Computed values

a-InGaZnO<sub>4</sub> obtained at a quenching rate of 270 K ps⁻¹, Zn atom (neighbours O at 1.92, 1.96 and 1.97 Å; H at 1.78 Å; nearest metal Ga at 2.97 Å; 1.78 Å from the defect) at an O vacancy holding one H (charge +1; as H on metal; the missing O was bonded to 2 In and 2 Zn; nearest metals Zn at 2.0 Å, Zn at 2.0 Å, In at 2.1 Å, Zn at 3.2 Å and Ga at 3.3 Å); r2SCAN (remark: not checked against measurements; a learned potential made the glass; includes a lasting rearrangement of the glass; without the cell's charged background, about 0.2 eV higher per unit of positive charge; with the core hole its sign may differ); initial-state Zn 1s core-level binding energy shift relative to the Zn average in the defect-free film: 0.26 eV; Zn 1s binding energy shift without final-state effects, relative to the same atom in the absence of the defect: 0.54 eV